Simulation summary

monoclinic Li2ZrO3 [C2/c] by DFT (r2SCAN) -> cell volume per atom 10.1 Å³ per atom
SnV(BO3)2 [R-3, #148] by DFT (r2SCAN) -> average surface energy of the equilibrium crystal shape 0.47 J/m², Wulff area fraction of the main facet family 57 %, flatness of the Wulff construction 2.44, elongation of the Wulff shape 1, E_f of a 5 nm nanoparticle -2.288 eV/atom